Simulation summary

Task: estimate the r²SCAN result for hexagonal Al4Ag6Sr [P-6m2].
Answer: volume per atom 19.1 Å3/atom

Task: estimate the r²SCAN result for tetragonal Zn5CuCo2Sc2 [P4/mbm].
Answer: volume per atom 14.7 Å3/atom

Task: estimate the HSE06 result for orthorhombic diuranium oxide phosphate [Cmce].
Answer: calculated minimum vertical gap between the valence and conduction bands 3.58 eV

Task: estimate the r²SCAN result for monoclinic HfBa2Se4 [P21/m].
Answer: r2SCAN band gap before spin-orbit correction 2.47 eV

Task: estimate the r²SCAN result for monoclinic CuCeOTe [P21/m].
Answer: m*_DOS (electrons) 1.4 mₑ, effective conduction band density of states (300 K) 4.1e+19 cm^-3, ΔE to next CB (same spin) 0.08 eV, opposite-spin CB edge relative to the overall CB minimum 0.47 eV, hole effective mass mp* 11 mₑ and m*_DOS,h 4.6 mₑ

Q: What does r²SCAN+rVV10 give for monoclinic C7H5MgNO5 [P21/c]?
A: The second-order elastic constant C46 is 1.4 GPa.

Task: estimate the r²SCAN result for orthorhombic ThCe2S5 [Pnma].
Answer: onset of opposite-spin states below the top of the valence band 1.00 eV and absolute difference between majority- and minority-spin CBM energies 0.29 eV

Task: estimate the r²SCAN+rVV10 result for orthorhombic AuAgTe2 [Immm].
Answer: N(EF) with SOC 0.27 per eV per atom

Q: What does r²SCAN give for CaMg3GeN4 [I41/a]?
A: The m* of holes parallel to the (001) plane is 4.4 mₑ and the hole effective mass along the c axis is 7.0 mₑ.

Task: estimate the r²SCAN+rVV10 result for triclinic GaSeS [P1].
Answer: average Bader volume per Ga atom 13.3 Å3, average Bader volume per Se atom 28.8 Å3 and average Bader volume per S atom 27.8 Å3

Q: What does r²SCAN give for trigonal CrNaFr2H6 [P-3m1]?
A: The ΘCW is -3.3 K.

Task: estimate the r²SCAN result for monoclinic Zn2Au3Cu2 [C2/m].
Answer: EFG Vzz (Cu) -2.64 ×10²¹ V/m², EFG asymmetry parameter η at the Cu site 0.92, unsigned quadrupole coupling constant (QCC) of Cu 14.0 MHz, highest ν_NQR(Cu) 7.93 MHz, EFG Vzz (Zn) 6.56 ×10²¹ V/m² and EFG asymmetry parameter η at the Zn site 0.07